tetragonal SnMn2O6 (P4_2/mnm); r2SCAN+U; largest atom-resolved magnetic moment: 2.58 Bohr magnetons; net magnetization: 0.00 T; lowest energy among non-FM spin configurations, referenced to FM: -22 meV per magnetic atom
LiZn2AlTe4 (I-42m); r2SCAN+rVV10; E_f: -0.67 eV/atom
monoclinic Ge3WN6 (Cm); r²SCAN; E_f: -0.02 eV/atom
Cr8B (Pmmm); r²SCAN; net magnetic moment μ: 0.06 μ_B/atom
Mn2FeB2 (P4/mbm); r²SCAN; E_f: -0.34 eV/atom
orthorhombic Ga3YN4 (Cmc2_1); r²SCAN; E_f: -0.88 eV/atom
tetragonal MoMg2O4 (P4_122); r2SCAN+U; E_f: -2.59 eV/atom
trigonal AuRu3Sc (P-3m1); r²SCAN (remark: the magnetic order is undecided); net magnetic moment μ: 0.00 μ_B/atom
monoclinic ZnNi2MoP3 (Pm); r2SCAN+rVV10; E_f: -0.45 eV/atom
monoclinic Mn2ZnSiS5 (P2_1); r2SCAN+rVV10; atomic volume: 21.0 A^3/atom
tetragonal TcBO4 (I4_1/amd); r²SCAN; atomic volume: 8.7 A^3/atom
monoclinic P2O5 (P2_1/m); r2SCAN+rVV10; calculated band gap: 5.80 eV [lab value: P2O5 (amorphous): optical gap = 8.6 eV (UV absorption edge)]
titanite-type MnSi2O5; PBEsol+DMFT at 600 K, paramagnetic; maximum root-mean-square z component of the instantaneous local moment in DMFT: 4.89 Bohr magnetons; largest persistent on-site moment along one axis in the paramagnetic DMFT solution: 4.88 Bohr magnetons; calculated energy gap of the paramagnetic state from dynamical mean-field theory: 5.6 eV
botallackite (Cu2O3H3Cl); r2SCAN+rVV10; net magnetic moment μ: 0.00 μ_B/atom
orthorhombic Ir2Si3 (Pmn2_1); r²SCAN; E_f: -0.57 eV/atom
trigonal Y5C (P-3m1); r²SCAN; atomic volume: 28.4 A^3/atom
monoclinic CuTiO5Te (P2_1/c); r2SCAN+rVV10; atomic volume: 12.4 A^3/atom
cubic GeSiH2 (P2_13); HSE06 with spin-orbit coupling; difference between the direct and fundamental band gaps (HSE06+SOC): 0.05 eV; spin–orbit lowering of the HSE06 gap Eg: 0.02 eV
BiNbO3 (P21); r2SCAN+rVV10; net magnetic moment μ: 0.00 μ_B/atom
scheelite-type CaSeO4; r²SCAN; net magnetic moment μ: 0.00 μ_B/atom
LiLa2In (Fm-3m); r²SCAN; net magnetic moment μ: 0.00 μ_B/atom
orthorhombic Mn3C (Pnma); r²SCAN; crystallographic density Dx: 6.84 g/cm³; decomposition energy ΔEd (compound minus competing phases): 98 meV per atom; atomisation energy per atom: 4.30 eV/atom; D(EF): 0.54 per eV per atom [lab value: density = 7.53 g/cm³ (X-ray)]
trigonal Sn6Rh2Ge (P-3m1), spin polarisation off; r²SCAN; E_f: -0.20 eV/atom
orthorhombic Mn2MgNa2P2H2 (Cmce); r²SCAN; atomic volume: 14.8 A^3/atom
Ti2RuO5 (P21/c); r2SCAN+U; crystallographic density Dx: 5.44 g/cm³; decomposition energy ΔEd (compound minus competing phases): 93 meV per atom; D(EF): 0.15 per eV per atom
orthorhombic Si2B11P (Cmc2_1); HSE06; calculated band gap: 3.45 eV
SrCuO (P4/nmm); r²SCAN; atomic volume: 15.5 A^3/atom
hexagonal FeRbSiO4 (P6_3), start: r²SCAN; spin-polarised G₀W₀@r2SCAN (with r2SCAN+U's spin-orbit coupling added); G0W0 quasiparticle band gap including spin-orbit coupling (r2SCAN starting point): 5.24 eV; energy separation between spin-up and spin-down conduction band minima from single-shot GW on r2SCAN with SOC: 0.00 eV; onset of unoccupied d states measured from the conduction band bottom (G0W0+SOC, r2SCAN starting point): 0.00 eV
trigonal ZrInSbO6 (P321); r2SCAN+rVV10; E_f: -2.43 eV/atom
triclinic Sn5OsRu8ReTa3Lu2 (P1); r²SCAN; crystallographic density Dx: 13.50 g/cm³; decomposition energy ΔEd (compound minus competing phases): 35 meV per atom; atomisation energy per atom: 6.17 eV/atom; D(EF): 0.02 per eV per atom
Ba3SrMg2Ir2O12 (Pn-3m); r²SCAN (remark: the magnetic order is undecided); largest atom-resolved magnetic moment: 1.10 Bohr magnetons; net magnetization: 0.00 T
CrRh3O6 (P21/c); HSE06; calculated band gap: 2.66 eV